Computed values

YAg9Bi2 (C2/m), neutral Y-on-Ag antisite (site 1 of 3), 36-atom cell | BEEF-vdW | electronic DOS in a window of about ±0.4 eV centered on the Fermi energy 0.442 states/eV per atom
Hf<sub>6</sub>AlAs<sub>2</sub> (P-62m) | DFT (r2SCAN) | electronic DOS in a window of about ±0.2 eV centered on the Fermi energy 0.258 states/eV per atom